DFT results

* Au2InSn (R3m), (11-20) surface, 5.9 Å film: r²SCAN calculated E_gap 0.00 eV
* AgPd3Ca2 (R-3m, no. 166), neutral missing Ag atom (VAg), vs. pure elements, 24 atoms/cell: DFT-LDA (remark: doubtful: it includes the strain energy of another functional's geometry) ΔE_f 1.83 eV
* fergusonite NbLuO4 (C2/c, no. 15), substitutional Sr impurity at the Lu site (SrLu), 1/4 substitution: DFT-LDA (remark: doubtful: the moment doesn't fit the electron count, so bands are partly filled on this k-mesh) total spin magnetic moment of the cell 0.568 μB, largest local spin magnetic moment μ_spin 0.051 μB
* AgY5Mg4 (P4/mmm, no. 123), substitutional La impurity at the Y site (LaY) (site 3 of 3), 1/20 substitution: HISS electronic DOS in a window of about ±0.4 eV centered on the Fermi energy 0.727 states/eV per atom
* Zn2MgO3 (P-3m1, no. 164), (10-10) facet, 5.2-Å-thick slab: r²SCAN+D3(BJ) surface energy 2.77 J/m^2
* RuLi4H6 (R-3c, no. 167), neutral O at an interstitial site (O_i), 44-atom host supercell: HSE calculated largest eigenvalue gap in the neighborhood of the Fermi level 3.696 eV, calculated energy of the lowest unoccupied state relative to the highest occupied state 3.696 eV
* Zr6C2NSe3 (C2/m), I substituting for Se (site 1 of 2), 1 in 9: DFT-LDA (remark: doubtful: it includes the strain energy of another functional's geometry) substitutional energy 2.08 eV
* Sc2MoSi2 (P4/mbm), (100) surface, 10.0 Å film: DFT-LDA workfunction 3.93 eV
* In7P6As (R3m), Cd substituting for In (site 2 of 7), 1 in 21: r²SCAN lattice parameter a 4.191 Å, lattice parameter c 72.07 Å, avg. dopant–NN distance (4 neighbors) 2.565 Å, volume change per atom -0.108 %
* Ni9CeSi2 (I41/amd, no. 141), neutral missing Ni atom (VNi) (12-fold site), vs. pure elements, 24 atoms/cell: HSE (remark: doubtful: it includes the strain energy of another functional's geometry) ΔE_f 1.70 eV
* In6AgAuNi4 (P2/m, no. 10), neutral Au-on-In antisite (AuIn) (next to 1 Ag, 1 Au, 3 In and 4 Ni), vs. pure elements, 36 atoms/cell: PET-OMat-S (machine-learned potential) ΔE_f 0.21 eV
* AlAgMg2S4 (I-42m, no. 121), (100) facet, 5.7-Å-thick slab: HSE12s E_vac − E_VBM 6.82 eV
* IrPS3Se (C2/m), sheet, 1 layer: HSE06+D3 CBM depth below vacuum 3.83 eV
* ordered MgGeP0.5SbAs0.5 (C2, no. 5): PBEsol+D3 formation energy from the elements -0.12 eV atom⁻¹
* ordered Cd0.2Zn0.8Se0.8Te0.2 (Imm2, no. 44), (010) facet, 4.1-Å-thick slab: GGA-PBEsol E_vac − E_VBM 5.01 eV
* Au6PdMg2 (C2/m, no. 12): GGA-PBEsol (remark: without LO-TO splitting) top zone-centre optical mode 275 cm⁻¹
* alamosite (PbSiO3), neutral missing Pb atom (VPb) (site 1 of 3), vs. pure elements, 60 atoms/cell: r²SCAN ΔE_f 5.13 eV
* Ni6Sb (P4/mmm, no. 123), neutral Ni-on-Sb antisite (NiSb), 28-atom cell, Sb-rich growth conditions: DFT-LDA (remark: doubtful: it includes the strain energy of another functional's geometry) ΔE_f 2.53 eV
* Sr2MgZn (R3m), (11-20) surface, 9.5 Å film: HSE workfunction 2.88 eV
* Sn3NbS8 (P2/m, no. 10), two-dimensional crystal, 1L nanosheet: mTASK workfunction 5.53 eV
* Ru3Ga2Al (Cmmm), (010) surface, 6.3 Å film: TM workfunction 4.67 eV
* ordered In0.75Ga0.25Sb (C2, no. 5), neutral interstitial Sb (Sb_i), vs. pure elements, 24 atoms/cell: PET-MAD-S 1.6 (machine-learned potential) (remark: doubtful: a label or description may not fit the structure that was computed) ΔE_f 0.84 eV
* W4B3 (C2/m, no. 12): GGA-PBEsol bulk elastic modulus 332 GPa
* Ni5PtPdCo2 (Cm, no. 8): HSE (remark: doubtful: the cell isn't fully relaxed) formation energy from the elements -0.24 eV atom⁻¹